Calculated properties

DFT (PBEsol) run on In5Ni (space group No. 140), biaxial ε_∥ = +1.5%, (001) plane finished: density of states within about 0.4 eV of the Fermi level = 0.348 states/eV per atom, energy relative to the unstrained cell = 1.464 meV/atom, mean in-plane stress, positive in tension = 0.880 GPa
DFT (PBEsol) run on zinc orthosilicate (space group No. 139) (remark: doubtful) finished: electron effective mass = 0.30 electron masses
PBEsol+U run on NiSr2F6 (space group No. 164) (remark: doubtful) finished: electron effective mass = 4.57 electron masses
r²SCAN+D3(BJ)-ATM run on PtLa4O8 (space group No. 65) finished: electron effective mass = 0.59 electron masses